{"compound": "a-Ga-Zn-O (cation ratio Ga:Zn = 2:1)", "system": "O atom (bonded to 3 Ga and 1 Zn; to 2 Ga and 1 Zn without the defect; 3.43 Å from the defect) at interstitial H (charge -1; as a hydroxyl; nearest metals Ga at 2.4 Å, Ga at 2.4 Å, Ga at 2.6 Å, Ga at 2.9 Å and Ga at 3.0 Å)", "method": "r²SCAN", "remark": "such values missed their lab check; a learned potential made the glass; metals trap two of the electrons; includes a lasting rearrangement of the glass; the sign means little, as η is near 1", "electric quadrupole coupling constant C_Q of the O-17 nucleus [MHz]": -3.19, "asymmetry parameter η of the electric field gradient tensor": 0.99}
{"compound": "amorphous In-Ga-Zn oxide (In:Ga:Zn = 1:3:6)", "system": "O atom (bonded to 1 In, 1 Ga and 2 Zn; 3.88 Å from the defect) at an O vacancy holding one H (charge -1; as H on metal; the missing O was bonded to 1 Ga and 3 Zn; nearest metals Ga at 1.8 Å, Zn at 2.0 Å, Zn at 2.0 Å, Zn at 2.6 Å and In at 3.3 Å)", "method": "LAK on r2SCAN geometries", "remark": "such values missed their lab check; a learned potential made the glass; it may ionize in a larger cell; metals trap two of the electrons, and in HSE06 such forms are almost never as stable as charge +1", "electric quadrupole coupling constant C_Q of the O-17 nucleus [MHz]": 2.51}
{"compound": "a-In-Ga-O (cation ratio In:Ga = 2:1)", "system": "O atom (bonded to 1 In and 2 Ga; to 2 In and 2 Ga without the defect; 3.47 Å from the defect) at interstitial H (charge -1; as a hydroxyl; nearest metals In at 2.4 Å, In at 2.5 Å, In at 2.5 Å, In at 2.9 Å and Ga at 3.2 Å)", "method": "HSE06 on r2SCAN geometries", "remark": "such values missed their lab check; a learned potential made the glass; it may ionize in a larger cell; metals trap two of the electrons, and in HSE06 such forms are almost never as stable as charge +1; includes a lasting rearrangement of the glass", "electric quadrupole coupling constant C_Q of the O-17 nucleus [MHz]": -4.32}
{"compound": "a-Ga-Zn-O (cation ratio Ga:Zn = 5:1)", "system": "O atom (bonded to 2 Ga and 1 Zn; 3.24 Å from the defect) at interstitial H (charge -1; as H on metal; nearest metals Ga at 1.5 Å, Ga at 2.5 Å, Ga at 2.8 Å, Ga at 2.9 Å and Ga at 2.9 Å)", "method": "HSE06 on r2SCAN geometries", "remark": "such values missed their lab check; a learned potential made the glass; usually not the lowest form at this charge; includes a lasting rearrangement of the glass", "electric quadrupole coupling constant C_Q of the O-17 nucleus [MHz]": 3.83}
{"compound": "amorphous In-Ga-Zn oxide (In:Ga:Zn = 1:2:1)", "system": "O atom (bonded to 2 In, 1 Ga and 1 Zn at 1.92 to 2.30 Å), defect-free, quenched sample 7", "method": "r2SCAN with semicore states", "remark": "such values missed their lab check; a learned potential made the glass", "electric quadrupole coupling constant C_Q of the O-17 nucleus [MHz]": 3.54}
{"compound": "a-Ga-Zn-O (cation ratio Ga:Zn = 1:5)", "system": "O atom (bonded to 4 Zn; to 5 Zn without the defect; 3.25 Å from the defect) at an O vacancy with one H 2.4 Å away (charge -1; as H on metal; the missing O was bonded to 4 Zn; the metals nearest to the vacant site are Zn at 1.6 Å, Zn at 1.6 Å, Zn at 1.8 Å, Zn at 2.3 Å and Zn at 3.2 Å)", "method": "HSE06 on r2SCAN geometries", "remark": "such values missed their lab check; a learned potential made the glass; the structure isn't a minimum in HSE06; it may ionize in a larger cell; metals trap two of the electrons, and in HSE06 such forms are almost never as stable as charge +1; the sign means little, as η is near 1", "electric quadrupole coupling constant C_Q of the O-17 nucleus [MHz]": -2.37}
{"compound": "amorphous In-Zn oxide (In:Zn = 2:1)", "system": "O atom (bonded to 3 In; 3.84 Å from the defect) at interstitial H (charge -1; as a hydroxyl; nearest metals Zn at 2.4 Å, Zn at 2.5 Å, Zn at 2.5 Å, Zn at 2.6 Å and In at 3.0 Å)", "method": "r²SCAN", "remark": "such values missed their lab check; a learned potential made the glass; it may ionize in a larger cell; metals trap two of the electrons, and in HSE06 such forms are almost never as stable as charge +1", "electric quadrupole coupling constant C_Q of the O-17 nucleus [MHz]": 4.49, "asymmetry parameter η of the electric field gradient tensor": 0.31}
{"compound": "amorphous In-Ga oxide (In:Ga = 1:1)", "system": "O atom (bonded to 1 In and 2 Ga at 1.83 to 2.16 Å) (the higher in coupling of 2 such), defect-free, quenched sample 6", "method": "LAK on r2SCAN geometries", "remark": "such values missed their lab check; a learned potential made the glass", "electric quadrupole coupling constant C_Q of the O-17 nucleus [MHz]": 5.30}